Simulation summary

At the r²SCAN+rVV10 level, rhombohedral Tl4CePu3S8 [R-3m, no. 166] shows an electron band mass of 6.30 m_0.